Computed values

Crystal & Space group & Case & Functional & T$_{C}$ (linear response) [K] \\
\hline
AlCo$_{3}$Fe$_{2}$ & P$\bar{3}$m1, no. 164 & transition: Curie & r²SCAN linear response, Monte Carlo & 1912 \\